DFT results

Zr2V2C3 (C2/m, monoclinic), Ni_i center by r²SCAN => E_bind (single Ni interstitial) -1.80 eV, V(host + one Ni atom) − V(host) 10.9 Å³, ΔM_tot of the cell on adding one Ni atom 0.00 μ_B
Bi2SnTe4 (R-3m, rhombohedral) by HSE => calculated smallest direct band-gap energy Eg,dir 0.80 eV
tetragonal rutile stannic oxide by DD-RSH-CAM => calculated fundamental gap at the DD-RSH-CAM level 4.14 eV [measured: band gap = 3.5 eV (rutile)]
AgCu2AsTe4 (I-42m), (103) surface by r2SCAN+rVV10 => surface energy per unit area 0.42 J m-2
Gd2ZrO5 (Pnma) by r²SCAN (remark: the magnetic order is undecided) => net magnetic moment μ 0.00 μ_B/atom
PdPt31S32 (Immm, orthorhombic) by r²SCAN => G 35 GPa, elastic modulus (E) 98 GPa
LaRhZn (Pnma) by r2SCAN+rVV10 => G 26 GPa, elastic modulus (E) 71 GPa
Sr2HfS4 (Pbca) by r²SCAN => ρ 4.40 g/cm³, decomposition energy ΔEd (compound minus competing phases) 48 meV atom⁻¹, atomisation energy per atom 5.26 eV atom⁻¹